DFT results

Sr5P2O2 (Cmmm) was studied in DFT-r2SCAN, where its formation energy equals -1.97 eV/atom. SiI4 (Pbcn) was studied in DFT-HSE06, where its calculated band gap equals 3.64 eV. Within DFT-r2SCAN, W6C5 (P63/mcm) is found to have a magnetic moment of 0.00 μB/atom. Within r2SCAN+rVV10, Pd3Sn2Se2 (R-3m) is found to have a bulk modulus of 77 GPa. Within DFT-HSE06, Ag4WO5 (No. 79) is found to have a calculated band gap of 2.54 eV. Sc4Mn4Si7 (No. 139) was studied in DFT-r2SCAN, where its gain of a spin spiral over the lowest collinear order equals 0.0 meV per magnetic atom, its twist of the spin spiral equals 0 ° per nm and its angle from collinear of the spiral's nearest spins that turn equals 0.00 °. Within DFT-r2SCAN, Au2Ge (Imma) (no spin) is found to have a density of 13.22 g/cm³, a cohesive energy of 3.53 eV/atom and a states at Fermi level of 0.215 per eV per atom. Within DFT-r2SCAN, In7Ge3 (No. 119) is found to have a volume of 28.2 Å³/atom. Ni3TiTe5 (No. 11) was studied in r2SCAN+rVV10 (remark: the magnetic order is undecided), where its largest atomic moment equals 0.22 μB, its magnetisation equals 0.02 T, its size of the spin polarisation at Fermi level equals 24 % and its lead of parallel spins over the best other order equals 1 meV per magnetic atom. Cu2AgIn3 (No. 157) was studied in DFT-r2SCAN, where its density equals 8.34 g/cm³, its energy above competing phases equals 36 meV/atom, its cohesive energy equals 3.00 eV/atom and its states at Fermi level equals 0.30 per eV per atom. a Ta2CoB2(310) slab (No. 127) was studied in DFT-PBEsol, where its surface energy equals 3.38 J/m2. Within DFT-r2SCAN, GeRuO4 (No. 12) is found to have a volume of 10.0 Å³/atom.